We ran DFT-r2SCAN on an O atom (bonded to 2 In and 2 Zn; 3.79 Å from the defect) at interstitial H (charge -1; as a hydroxyl; nearest metals In at 2.6 Å, Zn at 2.6 Å, Zn at 2.6 Å, In at 2.7 Å and In at 2.8 Å) in a-In–Ga–Zn–O with cation ratio In:Ga:Zn = 2:1:2 (remark: such values missed their lab check; a learned potential made the glass; it may ionize in a larger cell; metals trap two of the electrons, and in HSE06 such forms are almost never as stable as charge +1) and found that its quadrupole coupling C_Q of ¹⁷O is 1.83 MHz and its field-gradient asymmetry η is 0.69.
We ran r2SCAN+rVV10//rev-vdW-DF2 on the reaction MoH2(EtCp)2* → MoH2(EtCp)* + (EtCp)* on Mo(110) precovered with 9.1 CO per nm² (surface cell area 1.75 nm²) (remark: the same calculation in rev-vdW-DF2 missed its lab check on clean surfaces' barriers; an adsorbate's ring lies on the surface, and has nearly left its metal; an adsorbed state may be short-lived; the barrier may be far too high, as the path may not begin at the reactant's lowest pose; the barrier may be far too high, as the top wasn't joined to the reactant; no saddle, as the path falls straight to the products) and found that its energy of the proposed path's top above the adsorbed reactant is 1.11 eV.